Simulation summary

Trimethylaluminium adsorbed on a full inhibitor layer of acetic acid (bound by AcOH → C2H3O2* + ½ H2; 7.6 per nm²), less one molecule per cell, on bare Ru(0001) surface (cell footprint 1.57 nm², gas pressure set to 10 Pa) was studied in transition-state theory on r²SCAN+rVV10 (remark: not checked against measurements; the inhibitors move aside, over an unknown barrier; with estimated vibrations), where its log10 of the equilibrium fractional coverage by the intact molecule, ignoring reactions (250 °C) equals -7.2.
Within PBE0-D3(BJ)//ωB97X-D3(BJ), gaseous C2F3I (name: trifluoroiodoethylene) (remark: not checked against measurements) is found to have an adiabatic electron affinity of 1.01 eV and an anion vertical detachment energy of 2.68 eV.
A surface F atom (bonded to Si, and to Hf of the adsorbate; level with the adsorbate-free surface's top heavy atom; one of 2 alike) beside reacted HfCl4 (split into Cl3FHf (with F from the slab, on F) and Cl (on Si)) on Si(100)-(2×1) with two F atoms per dimer, one at each end (adsorbate coverage of 0.85 per nm²) was studied in r²SCAN+rVV10 (remark: other products may be lower), where its bond length F-Si equals 1.63 Å and its bond length F-Hf (to the adsorbate) equals 2.60 Å.
SnIrY [Pnma, #62] (r²SCAN meta-GGA geometry, axes labelled c, a, b from longest to shortest) was studied in DFT-r2SCAN, where its ballistic conductance per area (across the (111) plane) equals 0.452 ×10¹⁵ S/m².
HCl* dissociation into Cl* and H* on the Si-terminated (10-11) surface of hexagonal MoSi2 was studied in rev-vdW-DF2, where its Cl-H distance in the transition state (breaking bond) equals 1.50 Å, its magnitude of the transition state's imaginary frequency (rigid slab) equals 391 cm-1, its net Bader charge on the adsorbate in the transition state equals -0.24 e and its zero-point correction to the forward barrier equals -0.08 eV.
Within DFT-r2SCAN, a Zn atom (bonded to 4 O; 3.40 Å from the defect) at an O vacancy holding two H (charge +2; as one H on metal and a hydroxyl; the missing O was bonded to 3 In and 1 Zn; nearest metals In at 1.8 Å, Zn at 2.0 Å, In at 2.4 Å, In at 2.6 Å and Ga at 3.5 Å) in glassy InGaZnO4 (remark: such values missed their lab check; a learned potential made the glass; includes a lasting rearrangement of the glass) is found to have a quadrupole coupling C_Q of ⁶⁷Zn of 19.7 MHz and a field-gradient asymmetry η of 0.75.
Within DD-PBE0, an interstitial N2 molecule in 1:1:2 amorphous In-Ga-Zn oxide (ratio In:Ga:Zn) (site adjoining a void, optimized at q = 0 to molecular N2, one N with no M–N bond, the other with a 2.49 Å bond to Zn, ε_F at the CBM, chemical potential from N2 gas) (remark: a learned potential made the glass; not checked against measurements; without dispersion; one site in one model) is found to have a formation energy (charge 0) of 2.07 eV.
CoCp(CO)2 adsorbed on bare C54-TiSi2(001) (coverage 0.64 per nm², reacted: split into CoC5H5 (on Si and Ti), CO (on Ti) and CO (on Si and Ti), 2 Co-C bonds opened) was studied in optB88-vdW (remark: not checked against measurements; the thin slab distorts; the surface is metastable, as it has a lower form; other products may be lower), where its reactive adsorption energy from the gas (negative if exothermic) equals -3.61 eV.
Within ωB97M-V//r²SCAN+rVV10, the reaction SnH3* → SnH* + H2(g) (elimination from an adsorbed fragment; the group's H leaves with one of its own H atoms) at the two atoms of one dimer (Ge-SnH3 and Ge-H) on H-terminated Si(001)-(2×1) except at the reaction site (surface supercell of 2.36 nm²) (remark: not checked against measurements; a higher saddle may lie on the way; the surface rearranged as it relaxed) is found to have an activation barrier of 1.54 eV and a reverse barrier (from the adsorbed products) of 0.93 eV.
Within r²SCAN on HSE06 geometries, C on N's site in beta-Si3N4 [P63/m] (charge 0, spin 1/2, on the N site with 3 Si at a mean 1.73 Å, about C3h symmetry, nucleus: Si with 3 N at 1.73 to 1.74 Å and 1 C at 1.81 Å, 1.81 Å from the atom with the most spin, mean of 3 alike) (remark: the isotropic part lacks core polarization) is found to have an isotropic ²⁹Si hyperfine coupling a of 37.6 MHz and an axial ²⁹Si hyperfine coupling b (A∥ = a + 2b) of -1.34 MHz.
An F atom (bonded to 2 Cu of the surface; one of 3 alike) of reacted SF6 (split into F3S (with no bond to the surface) and 3 × F (on Cu)) on pristine Cu(111) (adsorbate coverage of 1.14 per nm²) was studied in r²SCAN+rVV10 (remark: other products may be lower), where its bond length F-Cu (to the surface) equals 2.10 Å and its height above the adsorbate-free surface's top heavy atom equals 1.7 Å.
Within DFT-r2SCAN, the asymmetric 85° grain boundary (3 2 -5)/(-2 1 -13) in D023 Al3Zr is found to have an excess volume per area of 0.17 Å, a shortest Al-Al distance of 2.52 Å, a shortest Al-Zr distance of 2.72 Å and a shortest Zr-Zr distance of 3.01 Å.
Within r²SCAN-D4//ωB97X-D3(BJ), the gas-phase formation of Ga(SiH3)F2 and SiH3F from GaF3 and Si2H6 by silylation (remark: not checked against measurements) is found to have an activation enthalpy at 298 K (from separated reactants, singlet path) of 18.3 kJ/mol.
the reaction C2H2* → 2 CH* on Si-terminated IrSi(011) (axes b < a < c) was studied in harmonic transition-state theory on RPBE//rev-vdW-DF2 (remark: a much lower path may exist), where its log10 of the forward rate constant in s⁻¹ (200 °C) equals -10.4, its log10 of the forward rate constant in s⁻¹ (300 °C) equals -6.3, its log10 of the forward rate constant in s⁻¹ (400 °C) equals -3.4, its log10 of the backward rate constant in s⁻¹ (300 °C, per site at unit coverages) equals 6.4 and its log10 of the reaction probability per collision from the gas (300 °C) equals -10.5.
(Y_Zr, V_O) defect pair at the 180° domain wall parallel to (010) in the polar orthorhombic Pca2₁ phase of ZrO2 (defect complex of charge +1 at (0, 0, 0) and (0.25, -0.25, 0.25) in the paraelectric parent cell, 3-coordinated O site, one per 54 Å² of wall, tetragonal pattern unreversed, polar layers unshifted, oxygen staying within its cation tetrahedron as the wall advances) was studied in HSE06 on r²SCAN+rVV10 geometries (remark: not checked against measurements), where its barrier for the same area of wall without the defect equals 0.041 eV.
gaseous IrHCl2⁻ (anion of: dichlorohydridoiridium) was studied in ωB97M-V//ωB97X-D3(BJ), where its ground-state spin multiplicity equals 2.